Computed values

Within PBEsol, Rb2Ge2Br3I3 in Cm, no. 8 (at the lattice parameters of Cs2Ge2Br3I3) is found to have a calculated bandgap energy of 0.49 eV.
Within PBE0@PBE, W2Mo2SSe7 in P3m1, no. 156 (under biaxial strain of -0.5% in the (0001) plane) is found to have a calculated bandgap energy of 1.75 eV.
ScAlO3 (scandium aluminate) in R3c, no. 161 (at the lattice parameters of GaAlO3) was studied in GW (G₀W₀@PBE), where its calculated bandgap energy equals 7.64 eV.
Within revPBE, TaW2Mo2C5 in P-6m2, no. 187 (P-6m2 ordered phase, 13% dissimilar pairs) is found to have a calculated bandgap energy of 0.00 eV.
Within revTPSS, HfPtSi in Pnma, no. 62 is found to have a calculated bandgap energy of 0.00 eV.
Within r²SCAN, Fe3Pt3PdNi5 in Pm (+1.5% uniaxial strain along [100]) is found to have a calculated bandgap energy of 0.00 eV.
Within PBE, ScInSi2O7 in C2, no. 5 (+2% (010) biaxial strain, out-of-plane dimension fixed) is found to have a calculated bandgap energy of 3.41 eV.
Within LDA, an ultrathin sheet of ZrSnS4 (+0.5% in-plane biaxial strain) (remark: doubtful: the gap is so narrow that the bands may be crossed or inverted) is found to have a calculated bandgap energy of 0.09 eV.
Zr4In2BO in P-3m1, no. 164 (at the lattice parameters of Ti4In2BO) was studied in PBEsol, where its calculated bandgap energy equals 0.00 eV.
Within HSEsol, YSc2InN4 in Pmm2, no. 25 (+2.4% (001) biaxial strain, out-of-plane dimension fixed) is found to have a calculated bandgap energy of 1.75 eV.
Within PBE, CoFe3 in P4/mmm is found to have a calculated bandgap energy of 0.00 eV.
Within r²SCAN, cubic lead titanate in Pm-3m, no. 221 is found to have a calculated bandgap energy of 1.92 eV.